Simulation summary

| Formula | Symmetry | System | Theory | Remark | Result | experiment |
|---|---|---|---|---|---|---|
| RaGe3 | P63/mmc | - | r²SCAN+rVV10 | - | shear modulus G 20 GPa; Young's modulus 51 GPa | - |
| Ba3Al12S20 | Pmn21 | (010) surface | RPBE | relaxed again to a volume 8% larger than its try's | RPBE-calculated adsorption energy E_ads for NH -1.49 eV | - |
| Ag3VS4 | I-42m | - | r²SCAN+rVV10 | - | volume 21.8 Å³/atom | - |
| InBiS3 | Pm | (001) face | r²SCAN+rVV10 | - | surface energy γ 0.16 J m⁻² | - |
| MgGeO3 | C2/m | - | GGA-PBEsol | - | mass per unit volume 4.41 g/cm^3; energy relative to competing phases 25 meV per atom | MgGeO3 (ilmenite, R-3): density 4.97 g/cm³ |
| Au2ReTa4 | I4/mmm | - | r²SCAN | - | volume 17.2 Å³/atom | - |
| Sn8Pd4Ni3CoZr8 | I-4m2 | - | r²SCAN | - | formation energy from the elements -0.76 eV per atom | - |
| InCo2Th2 | P4/mbm | - | GGA-PBEsol | - | volume 20.1 Å³/atom | - |
| AgLi2Sb | F-43m | (100) face | r²SCAN+rVV10 | - | surface energy γ 0.84 J m⁻² | - |
| Co2LuP2 | I4/mmm | - | r²SCAN | - | mass per unit volume 8.89 g/cm^3; energy relative to competing phases 7 meV per atom; cohesive energy Ec 5.09 eV per atom; electronic DOS g(EF) 0.29 per eV per atom | - |
| Nb2La3N6 | I4/mmm | - | r²SCAN | - | mass per unit volume 6.81 g/cm^3; energy relative to competing phases -208 meV per atom; cohesive energy Ec 6.41 eV per atom; electronic DOS g(EF) 0.17 per eV per atom | - |
| Al2GeC | P63/mmc | (0001) face | r²SCAN | - | surface energy γ 1.46 J m⁻² | - |
| Bi4Se3S3 | Pmc21 | - | HSE | - | theoretical minimum direct band gap 1.70 eV; theoretical fundamental gap including spin–orbit effects 1.14 eV | - |
| MoKO3 | Cmmm | - | r²SCAN | - | shear modulus G 54 GPa; Young's modulus 139 GPa | - |
| Zr4CsN5 | P-6m2 | (0001) face | r²SCAN+rVV10 | - | surface energy γ 1.25 J m⁻² | - |
| Gd4NiHf2O12 | P-1 | - | HSE | - | theoretical minimum direct band gap 2.39 eV | - |
| Au2Be3Ca4N4 | Amm2 | - | r²SCAN | - | formation energy from the elements -0.93 eV per atom | - |
| Co5Li4Ge3O16 | P2 | - | r²SCAN+U | - | formation energy from the elements -1.74 eV per atom | - |
| Y6Sr4Si6O25 | P-6 | (0001) face | r²SCAN | may be polar | surface energy γ 1.30 J m⁻² | - |
| Zr4ScLa2S10 | C2/m | He in an interstitial position (He_i) | r²SCAN | - | He binding energy (one added atom) -0.52 eV; relaxation volume Ω_rel of an interstitial helium atom 4.3 Å³; difference in total cell magnetic moment (with minus without one interstitial He atom) 0.00 μ_B | - |
| Zr4Si5Se | Cmcm | - | r²SCAN | - | smallest unscreened plasma frequency for any polarisation direction 1.27 eV; largest principal value of the plasma frequency tensor 3.28 eV; r.m.s. velocity on the Fermi surface 4.30 10⁵ m/s; resistivity–MFP product 30.3 10⁻¹⁶ Ω m²; resistivity times electron mean free path along the axis where the product is smallest 22.0 10⁻¹⁶ Ω m²; product of bulk resistivity and mean free path along the least favourable axis 113.4 10⁻¹⁶ Ω m² | - |
| Ta2Hf4K2N9 | C2/m | (001) face | r²SCAN+rVV10 | - | electron work function 2.31 eV | - |
| GaCsS2-mC16 | C2/c | (010) face | r²SCAN | - | surface energy γ 0.11 J m⁻² | - |
| Ti9W2O24 | C2/m | - | r²SCAN+U | - | magnetization M 0.00 μB per atom | - |
| Mo5TaTe8 | P31 | - | r²SCAN | - | mass per unit volume 7.50 g/cm^3; energy relative to competing phases 21 meV per atom; cohesive energy Ec 4.18 eV per atom; electronic DOS g(EF) 0.66 per eV per atom | - |
| AlSi23C23N | P3m1 | - | HSE | - | theoretical electronic band gap 2.15 eV | - |
| Y3O4HSe | C2 | - | optB86b-vdW | - | magnetization M 0.00 μB per atom | - |
| CdF2·2H2O | I-4m2 | - | the RPA on parting layers (on PBEsol's orbitals, with r²SCAN+rVV10's spacing and relaxation) | - | exfoliation energy in the random phase approximation 82.4 meV Å⁻² | - |
| In15GeIrSi7O40 | P1 | - | r²SCANh | - | theoretical fundamental gap including spin–orbit effects 1.60 eV; mass per unit volume 5.18 g/cm^3; energy relative to competing phases 79 meV per atom | - |
| Cu3PS4 | I-42m | interstitial H | r²SCAN+rVV10, against HSE06's band edges | - | donor ionization energy ΔED from the conduction band edge 1.17 eV; acceptor level above the VBM 0.96 eV; deepest defect energy level (above the VBM or below the CBM, whichever is closer) 0.96 eV | - |
| Ca4V2O9 | P-1 | - | r²SCAN+U | - | formation energy from the elements -3.02 eV per atom | - |
| Ta5Hf2Ge2C6 | P-3m1 | face: (1 0 5) | r²SCAN+rVV10, with faces that a learned potential relaxed and DFT didn't | - | E_form of a 5 nm particle from MLFF-relaxed slabs not re-relaxed in DFT -0.529 eV per atom | - |